Calculated properties

compound & space group & case & theory & E$_{form}$ [eV per atom] \\
\hline
scheelite-type YAsO4 & I41/a & - & DFT-r2SCAN & -2.6 \\
Cr$_2$VO$_4$(AsO$_4$) & Amm2 & - & DFT-r2SCAN & -2.1 \\
CeNi$_4$B & P6/mmm & - & DFT-PBE & -0.5 \\
Zr6FeAl2 & P-62m & - & DFT-PBEsol & -0.3 \\
Cs$_3$RhF$_6$ & Fm$\bar{3}$m & - & DFT-r2SCAN & -2.6 \\
ordered CuGa$_{0.5}$Al$_{0.5}$Se$_2$ & P222$_1$ & - & r²SCAN+rVV10 & -0.6 \\
NaCuSe & P6$_3$/mmc & - & HSE06+D3 & -0.8 \\
ordered W$_{0.5}$Mo$_{0.5}$CrRh$_3$ & Amm2 & without spin polarization & DFT-r2SCAN & -0.1 \\
SrMg4S5 & R-3m & - & DFT-r2SCAN & -1.8 \\
Ni3N & P6322 & - & DFT-r2SCAN & 0.0 \\
AuPS4 & P42/mcm & - & DFT-PBE & -0.2 \\
LiGa(CO$_3$)$_2$ & R$\bar{3}$ & - & DFT-r2SCAN & -1.8 \\